Simulation summary

Within r2SCAN+rVV10, a free-standing (001) slab of polar orthorhombic (Pca21) ZrO₂ with 12 cation layers (polar axis c, with 1 × (F⁻ added on the positive face and O replaced by F on the negative face) per 27 Å² cell) (remark: not checked against measurements) is found to have a spacing between cation layers 1 and 2 (counted from the polarization's positive face) of 2.408 Å, a spacing between cation layers 2 and 3 (counted from the polarization's positive face) of 2.521 Å, a spacing between cation layers 3 and 4 (counted from the polarization's positive face) of 2.530 Å, a spacing between cation layers 4 and 5 (counted from the polarization's positive face) of 2.539 Å, a spacing between cation layers 5 and 6 (counted from the polarization's positive face) of 2.540 Å and a spacing between cation layers 6 and 7 (counted from the polarization's positive face) of 2.541 Å. a free-standing (001) slab of tetragonal (P42/nmc) Hf₀.₅Zr₀.₅O₂ with 6 cation layers (indexed on a 3.6 × 3.6 × 5.2 Å cell, Hf and Zr in alternate planes, with 2 H2O taken up on each face per 26 Å² cell) was studied in r2SCAN+rVV10 (remark: not checked against measurements; it may have no barrier to the lower form; only metastable), where its spacing between cation layers 1 and 2 (counted from the surface, mean of both faces) equals 2.662 Å, its spacing between cation layers 2 and 3 (counted from the surface, mean of both faces) equals 2.639 Å and its spacing between cation layers 3 and 4 (counted from the surface, mean of both faces) equals 2.597 Å.